Computed values

Calculations on a (112̄0) slab of CrMo₂N₄W [P6̄m2] (t_film = 7.0 Å) with HSE03+SOC yield a calculated energy band gap of 0.00 eV.